DFT results

Calculations on the TS1 structure for attack of H3PO4 on Zn(OH)(H2O)2-SeH (a molecular model of ZnSe) leading to Zn–Se cleavage in water (3 further explicit waters, etchant at 1 mol/L, a path on which the metal first binds the new group; at this point: Zn-O forms) with B3LYP-D4/C-PCM yield an interatomic distance r(Zn-Se) for the bond to the departing group of 2.390 Å, a magnitude of the unstable-mode frequency of 77 cm-1, a length of the forming Zn–O bond of 2.586 Å and a ∠(incoming group···central atom–leaving group) of 88 degrees.